DFT results

Calculations on the reaction Cu(P(CH3)3)(acac)(g) + 3 Al(C2H5)3(g) → CuAl2(s) + Al(C2H5)2(acac)(g) + P(CH3)3(g) + 7 C2H4(g) + 7/2 H2(g) (acac: acetylacetonate) with r2SCAN+rVV10//rev-vdW-DF2 (remark: this method missed its lab check, putting depositions too far uphill) yield an electronic reaction energy of 3.94 eV, a reaction free energy with each gas at 1 bar (200 °C) of -2.08 eV, a reaction free energy with each gas at 1 bar (300 °C) of -3.13 eV and a reaction free energy with each gas at 1 bar (400 °C) of -4.16 eV.
With RPBE//rev-vdW-DF2, we obtain for the reaction 16/3 Al3Sc(s) + Sc(Me-amd)3(g) → 4 Al4C3(s) + 1/3 ScH2(s) + 6 ScN(s) + 79/6 H2(g) (Me-amd: N,N'-dimethylacetamidinate) (remark: this method missed its lab check, putting depositions too far uphill) an electronic reaction energy of -6.69 eV, a reaction free energy with each gas at 1 bar (200 °C) of -15.34 eV, a reaction free energy with each gas at 1 bar (300 °C) of -16.46 eV and a reaction free energy with each gas at 1 bar (400 °C) of -17.62 eV.
Calculations on the net reaction MoO2Cl2(gas) + 3 HCOOH(gas) → Mo(solid) + 3 CO2(gas) + 2 HCl(gas) + 2 H2O(gas) with optB88-vdW//rev-vdW-DF2 (remark: this method missed its lab check, putting depositions too far uphill) yield an electronic reaction energy of 0.74 eV, a reaction free energy with each gas at 1 bar (200 °C) of -1.18 eV, a reaction free energy with each gas at 1 bar (300 °C) of -1.54 eV and a reaction free energy with each gas at 1 bar (400 °C) of -1.90 eV.
Calculations on the reaction Ru(acac)3(g) + 19/2 O3(g) → Ru(s) + 9 CO2(g) + 6 CO(g) + 21/2 H2O(g) (acac: acetylacetonate) with r2SCAN+rVV10//rev-vdW-DF2 (remark: this method missed its lab check, putting depositions too far uphill) yield an electronic reaction energy of -67.52 eV, a reaction free energy with each gas at 1 bar (200 °C) of -78.28 eV, a reaction free energy with each gas at 1 bar (300 °C) of -80.49 eV and a reaction free energy with each gas at 1 bar (400 °C) of -82.66 eV.
Calculations on the reaction WOF4(g) + 5/2 Si2H6(g) → WSi2(s) + 2 SiF2(g) + SiO(g) + 15/2 H2(g) with rev-vdW-DF2 (remark: this method missed its lab check, putting depositions too far uphill) yield an electronic reaction energy of -0.43 eV, a reaction free energy with each gas at 1 bar (200 °C) of -4.70 eV, a reaction free energy with each gas at 1 bar (300 °C) of -5.51 eV and a reaction free energy with each gas at 1 bar (400 °C) of -6.31 eV.
Calculations on the reaction 5/2 TiAl(s) + AlI3(g) → 7/4 TiAl2(s) + 3/4 TiI4(g) with rev-vdW-DF2 (remark: this method missed its lab check, putting depositions too far uphill) yield an electronic reaction energy of -0.89 eV, a reaction free energy with each gas at 1 bar (200 °C) of -0.61 eV, a reaction free energy with each gas at 1 bar (300 °C) of -0.55 eV and a reaction free energy with each gas at 1 bar (400 °C) of -0.50 eV.
With RPBE//rev-vdW-DF2, we obtain for the reaction 1/2 [RhCl(PF3)2]2(g) → Rh(s) + 2 PF3(g) + Cl(g) (remark: this method missed its lab check, putting depositions too far uphill) an electronic reaction energy of 3.11 eV, a reaction free energy with each gas at 1 bar (200 °C) of 1.22 eV, a reaction free energy with each gas at 1 bar (300 °C) of 0.86 eV and a reaction free energy with each gas at 1 bar (400 °C) of 0.50 eV.
Calculations on the overall reaction MoF6(g) + (7/2) SiH3N(CH3)2(g) = MoSi2(s) + (3/2) SiF4(g) + (7/2) HN(CH3)2(g) + (7/2) H2(g) with rev-vdW-DF2 (remark: this method missed its lab check, putting depositions too far uphill) yield an electronic reaction energy of -7.16 eV, a reaction free energy with each gas at 1 bar (200 °C) of -9.06 eV, a reaction free energy with each gas at 1 bar (300 °C) of -9.48 eV and a reaction free energy with each gas at 1 bar (400 °C) of -9.89 eV.